DFT results

formula, symmetry, case, theory, electron work function [eV]
MgPtIn, F-43m, "(1 1 0)-oriented surface, 11.1 Å thick layer", mBEEF, 4.2